We ran DFT (PBEsol) on orthorhombic Pd2Ag3LiH4 [Amm2] and found that its density of states N(E) averaged over approximately EF ± 0.2 eV is 0.144 states/eV per atom. We ran r2SCAN meta-GGA on rhombohedral InPdAg2Au [R3m] and found that its density of states N(E) averaged over approximately EF ± 0.2 eV is 0.297 states/eV per atom. We ran PBE+D3(BJ) on ScTaAs2Cl2 [P2/m] and found that its density of states N(E) averaged over approximately EF ± 0.2 eV is 0.397 states/eV per atom. We ran r2SCAN meta-GGA on orthorhombic CoSc3C4 [Immm] and found that its density of states N(E) averaged over approximately EF ± 0.2 eV is 0.340 states/eV per atom.